Computed values

C-site N (N_{C}) (site 3 of 5) in trigonal Nb2Si3C5 in P3m1 (1 out of 20) was studied in r²SCAN+rVV10, where its D(E) averaged from about 0.4 eV below to about 0.4 eV above E_F equals 0.314 states/eV per atom.
orthorhombic BiNb2Zr2Sb in Cmcm was studied in HSE06, where its calculated E_gap equals 0.00 eV.
The neutral Ba vacancy (V_{Ba}) (12-fold site) in trigonal RhBa6Sb2 in P31m (relative to the pure elements, supercell of 27 atoms) was studied in SevenNet-0 (machine-learned potential), where its formation energy E_f equals 1.04 eV.
The neutral As vacancy (V_{As}) (site 6 of 7) in monoclinic Ga4B3As7 in Cm (relative to the pure elements, supercell of 42 atoms) was studied in LDA (remark: doubtful: it includes the strain energy of another functional's geometry), where its formation energy E_f equals 2.12 eV.
Within PET-MAD-S 1.6 (machine-learned potential), orthorhombic Y2CaTe3 in Immm is found to have a lowest zone-center optical phonon frequency (negative if imaginary) of 12.98 1/cm.
Within PBEsol, the (010) surface of BaPt2GeBi in P21/m (9.3 Å film) is found to have a D(E) averaged from about 0.2 eV below to about 0.2 eV above E_F of 0.496 states/eV per atom.
triclinic Cd12Be3As2Se13 in P1 (close dopant pair) was studied in r2SCAN, where its closest separation of the As atom pair equals 2.642 Å.
Within PBEsol, an orthorhombic Ni2Co2GeSi3(110) slab in Fmm2 (6.6 Å thick film) is found to have an E_vac − E_F of 4.85 eV.
Within HSE06, the (11-20) surface of PdAu3In3Sn3 in P3m1 (4.4 Å film) (remark: doubtful: it includes the strain energy of another functional's geometry) is found to have an E_surf of 0.71 J m-2.
Within PBEsol, Cd substituting for In in Bi3InSe6 in Cmc21 (1 in 4) is found to have a ΔE_sub of 0.91 eV.
Within PBEsol, the neutral O vacancy (V_{O}) in rhombohedral AlZr6O in R-3 (relative to the pure elements, supercell of 32 atoms) is found to have a formation energy E_f of 5.61 eV.
tetragonal MgRb2Cl2I2 in I4/mmm was studied in r²SCAN+rVV10, where its calculated lowest direct bandgap equals 4.253 eV.
Vanadium-site W (W_{V}) in orthorhombic VAgCs2S4 in Fddd (1 out of 4) was studied in TM, where its net spin magnetic moment per cell equals 1 μ_B and its largest on-site spin moment equals 0.317 μ_B.
monoclinic CdMgSe2 in Cm was studied in HSE06, where its calculated E_gap equals 2.45 eV.
Within PBEsol, a monoclinic Nb4Ti(100) slab in C2/m (20.2 Å thick film) is found to have a D(E) averaged from about 0.2 eV below to about 0.2 eV above E_F of 1.444 states/eV per atom.
Within r2SCAN, a (11-20)-oriented film of CaBa4Te5 (slab thickness ca. 10 Å, Miller indices {110} in the underlying cubic lattice, Pb substitution at the outermost Ba positions) is found to have a calculated E_gap of 1.26 eV.